transition state of the gas-phase abstraction Ti(CH3CH(CH3)O)4 + H → Ti(CH3CH(CH3)O)3(CH3C(CH3)O) + H2, doublet path / ωB97X-D3(BJ) / magnitude of the imaginary frequency 854 cm-1 / total Hirshfeld charge on the first reactant's atoms 0.03 e / net spin population on the first reactant's atoms 0.46
Si(001)-(2×1):H surface with SB steps of the rebonded type, bare only at the reaction site, reaction In(CH3)3(g) → In(CH3)2* + CH3* (dissociative adsorption) at two neighbouring rebonded atoms at a step's foot (bare Si and bare Si), 4.73 nm² cell / transition-state theory on r2SCAN+rVV10 (remark: this method missed its lab check on barriers; a barrierless path may exist; a lower path may exist) / log10 of the rate constant of crossing the barrier in s⁻¹ (from the adsorbed state, 1000 °C) 11.3
entrance complex for the Ti(CH₂)Cl₃ + HCl abstraction channel of the gas-phase Cl + Ti(CH₃)Cl₃ reaction, doublet / ωB97X-D3(BJ) / entropy at 298 K and 1 bar relative to the separated reactants -106.0 J/(mol K) / Ti-Cl distance (additional bond between the two reactants) 2.37 Å / Ti-Cl Mayer bond order (additional bond between the two reactants) 0.64 / Cl-Cl distance (additional bond between the two reactants) 2.52 Å / Cl-Cl Mayer bond order (additional bond between the two reactants) 0.47 / total Hirshfeld charge on the first reactant's atoms 0.02 e
interstitial O near the interface of HfO2/SiO2 on Si0.5Ge0.5(001) strained to Si, 0.8 Å into the amorphous SiO2 from interface 1, the upper (001) face of Si0.5Ge0.5 against SiO2, bonded to 2 Si at charge 0, bonded to 2 Si at charge -2 / r2SCAN (remark: one site in one model; its rebonding leaves an atom further out short of a bond; not converged with the cell's size; the same calculation in HSE06 missed its lab check) / transition level above valence band of Si0.5Ge0.5 (0/-1) 0.38 eV
Ge, B-Bi pair (B_Ge–Bi_Ge), at the measured lattice, charge 0, C3v symmetry, atom: the defect's B, with 3 Ge and 1 Bi as neighbours / r2SCAN / on-site force constant (stiffest axis, with all other atoms held) 11.9 eV/Å² / on-site force constant (middle axis, with all other atoms held) 11.9 eV/Å² / on-site force constant (softest axis, with all other atoms held) 8.37 eV/Å²
GaN, F-Li pair (F_N–Li_Ga), charge +1, spin 1/2, about Cs symmetry, nucleus: F with 1 Li at 2.07 Å and 3 Ga at 2.13 to 2.26 Å, part of the defect, 3.42 Å from the atom with the most spin / PBEsol on HSE06 geometries (remark: in a test radical the isotropic part was over 25% off the all-electron value) / isotropic ¹⁹F hyperfine coupling a -3.99 MHz / axial ¹⁹F hyperfine coupling b (A∥ = a + 2b) 3.36 MHz
clean Mo(110) surface, band of the symmetric Mo-Cl stretch of Cl bonded to three Mo (mixed with the symmetric W-Cl stretch of Cl bonded to Mo and W; one mode per cell) at the reacting site before the step WCl4* → WCl3* + Cl* (earlier: WCl5 dissociates at its bond to Cl), 1.1 nm² cell / rev-vdW-DF2 (remark: not checked against measurements) / infrared intensity (per cell, field normal to the surface) 2.0 km/mol
amorphous phase of In-Ga-Zn-O with 3:2:1 cation stoichiometry, O atom (bonded to 1 In and 3 Ga; to 3 Ga without the defect; 2.62 Å from the defect) at an O vacancy holding two H (charge +2; as one H on metal and a hydroxyl; the missing O was bonded to 2 In, 1 Ga and 1 Zn; nearest metals Zn at 1.8 Å, Ga at 1.9 Å, In at 2.8 Å, In at 2.8 Å and In at 3.2 Å) / r2SCAN (remark: such values missed their lab check; a learned potential made the glass; the sign means little, as η is near 1) / quadrupole coupling C_Q of ¹⁷O 3.85 MHz / field-gradient asymmetry η 0.91
entrance complex for the Pt(CH₂)(CH₃)(CO)₂ + OH abstraction channel of the gas-phase O + Pt(CH₃)₂(CO)₂ reaction, triplet / ωB97M-V//ωB97X-D3(BJ) (remark: not checked against measurements) / enthalpy at 298 K relative to the separated reactants -42.7 kJ/mol
amorphous phase of In-Ga-Zn-O with 1:4:1 cation stoichiometry, H atom (neighbours Ga at 1.57 Å (which has 4 O); nearest O at 2.34 and 2.44 Å) at interstitial H (charge -1; as H on metal; nearest metals Ga at 1.6 Å, Zn at 2.4 Å, Ga at 2.8 Å, Zn at 2.9 Å and Ga at 3.0 Å) / HSE06 on r2SCAN geometries (remark: such values missed their lab check, which had only other elements; a learned potential made the glass; usually not the lowest form at this charge) / quadrupole coupling C_Q of ²H 0.069 MHz / field-gradient asymmetry η 0.05
amorphous gallium zinc oxide with an atomic Ga:Zn ratio of 1:5, O atom (bonded to 4 Zn; 3.39 Å from the defect) at an O vacancy (charge +2; the missing O was bonded to 1 Ga and 3 Zn; nearest metals Zn at 1.8 Å, Zn at 2.1 Å, Zn at 2.3 Å, Ga at 2.5 Å and Zn at 3.2 Å) / HSE06 on r2SCAN geometries (remark: such values missed their lab check; a learned potential made the glass) / quadrupole coupling C_Q of ¹⁷O 1.56 MHz
Ni at the Σ13 (510)[001] symmetric tilt grain boundary in fcc Cu, one solute atom per 0.98 nm² / RPBE (remark: only its sign in r2SCAN was checked against measurements) / Rice-Wang change in the work of separation per solute atom (negative if embrittling) (solute at its most stable site on either fracture surface) -0.01 eV
O vacancy in amorphous In–Ga–Zn–O with a cation ratio In:Ga:Zn of 2:1:2 / HSE06 + transition-state theory with r2SCAN prefactors (remark: a learned potential made the glass; not checked against measurements) / standard deviation over samples of the activation energy of the defect's diffusivity (charge +2, 100 to 400 °C) 0.10 eV
amorphous gallium zinc oxide with an atomic Ga:Zn ratio of 1:1, Zn atom (bonded to 4 O; 2.62 Å from the defect) at interstitial H (charge +1; as a hydroxyl; nearest metals Zn at 2.4 Å, Zn at 2.4 Å, Zn at 2.6 Å, Ga at 2.7 Å and Zn at 2.7 Å) / r2SCAN (remark: such values missed their lab check; a learned potential made the glass; includes a lasting rearrangement of the glass; the sign means little, as η is near 1) / quadrupole coupling C_Q of ⁶⁷Zn 20.3 MHz / field-gradient asymmetry η 0.96
H occupying an interstitial site under the Si-terminated (021) face of C49-TiSi₂, axes a < c < b, 1.2 H atoms/nm², most stable site up to 2.37 Å deep / BEEF-vdW on rescaled rev-vdW-DF2 geometries (remark: the same calculation in rev-vdW-DF2 missed its lab check on pure metals; the real surface would probably be partly covered by its own adatoms) / absorption energy (H taken from gaseous ½ H2, negative if exothermic) 0.73 eV / energy relative to H on the surface 0.99 eV
Pt2Al3 (P-3m1), free-standing 1.18 nm diameter [2-1-10] nanowire, 29 atoms per repeat, as Al17Pt12 / RPBE on rescaled r2SCAN geometries (remark: partly reconstructed from the ideal cut) / density of states at the Fermi level 0.397 states/(eV atom)
Zn₂SiO₄ (amorphous), reaction Si-O + H2 → Si-H + H-O of one molecule with one Si-O bond, at one 1.65 Å bond picked for a low product, with the attacked Si bonded to 4 O, and the leaving O to 1 Si and 2 Zn at angles of 91° and 111° to the bond / r2SCAN+rVV10 (remark: not checked against measurements; a learned potential made the glass; the search is unsure in glasses with a metal) / energy of the molecule beside the bond before it reacts (relative to the free gas and the empty glass) 0.16 eV
the gas-phase dissociation TiF4(OH2) → TiF4 + H2O / CCSD(T)//ωB97X-D3(BJ) (remark: not checked against measurements; some of this molecule's thresholds have a large triples correction) / bond dissociation energy at 0 K 0.51 eV
amorphous phase of In-Ga-Zn-O with 2:3:1 cation stoichiometry, random atom, defect-free / LAK ΔSCF on r2SCAN geometries (remark: not checked against measurements; a learned potential made the glass) / core-level Ga 2p binding-energy shift (relative to its element's mean in the defect-free film, mean over 16 sites) 0.09 eV / core-level Ga 2p binding-energy shift (relative to its element's mean in the defect-free film, lowest of 16 sites) -0.46 eV / core-level Ga 2p binding-energy shift (relative to its element's mean in the defect-free film, highest of 16 sites) 0.48 eV / scatter (1σ) of the core-level Ga 2p binding-energy shift (over 16 sites) 0.28 eV / core-level Ga 2p binding-energy shift (relative to its element's mean in the defect-free film, mean over the 12 sites where it's bonded to 4 O) 0.06 eV / core-level Ga 2p binding-energy shift (relative to its element's mean in the defect-free film, mean over the 4 sites where it's bonded to 5 O) 0.17 eV
OH-terminated amorphous HfO₂ (6.7 OH nm⁻²), C atom (bonded to 3 H and N) of intact adsorbed HNEtMe, coverage 0.84 per nm² / r2SCAN on r2SCAN+rVV10 geometries (remark: one small patch, and a learned potential made the glass) / Bader charge of C (ground state) 0.35 e / Bader charge of C (with the core hole, counting its charge) -0.77 e / adsorbate's gain of Bader electrons with the core hole (which overstates the charge transfer) 0.12
amorphous Al2O3 between Mo(110) electrodes with 6.2 more O per nm², N on O's site (1.0 Å outside the electrode's outer plane; nearest its centre are N at 0.0 Å, Al at 1.9 Å and Mo at 2.0 Å) in a stack / PBEsol on r2SCAN geometries (remark: atoms' shifts narrowly missed their lab check; one small model of the interface; the stack has a lower, rebuilt form; includes a wider rearrangement of the stack; atoms move off their sites) / initial-state O 1s binding-energy shift caused by the defect (one atom 3.5 Å from the defect's centre, the higher in value of 2 sorts there) 0.06 eV / initial-state Mo 3d binding-energy shift caused by the defect (one atom 3.7 Å from the defect's centre, the lower in value of 2 sorts there) 0.08 eV / initial-state Mo 3d binding-energy shift caused by the defect (one atom 3.7 Å from the defect's centre, the higher in value of 2 sorts there) 0.30 eV / initial-state Al 2p binding-energy shift caused by the defect (one atom 3.8 Å from the defect's centre) -0.09 eV
heavily antimony-doped GaN (P63mc, 2.78% of the nitrogen replaced, 1.2×10²¹ dopant atoms/cm³), periodic array of neutral dopants, at the undoped r2SCAN lattice, no spin-orbit coupling / HSE06 on r2SCAN geometries (remark: not checked against measurements) / shift of the valence band edge on doping (aligned at the host's cores) -0.158 eV / spectral weight kept by the valence band edge 78 % / share of the valence band edge on Sb 1.6 % / shift of the conduction band edge on doping (aligned at the host's cores) 0.034 eV / spectral weight kept by the conduction band edge 92 % / share of the conduction band edge on Sb 1.0 %
HfO2 on Si(001), added F atom (bonded to 1 Si at 1.61 Å; 0.9 Å into the amorphous HfO2 from the interface) at a Si dangling bond (backed by three Si) with added F (charge 0; 0.1 Å into the amorphous HfO2 from the interface) in a stack / PBEsol ΔSCF on HSE06 geometries (remark: atoms' shifts narrowly missed their lab check; one small model of the interface) / core-level F 1s binding energy (from the valence band maximum of Si, calibrated to one measured line) 685.37 eV
α-quartz SiO₂ (P3₂21), Cd replacing Si (Cd_Si), charge +2, spin 2, about C2 symmetry, nucleus: O with 2 Si at 1.59 to 1.63 Å, 2.49 Å from the atom with the most spin, mean of 2 alike / HSE06 (remark: a lower, rearranged state exists; the ground state is unsure) / net p spin on the atom (in its PAW sphere) 0.060 electrons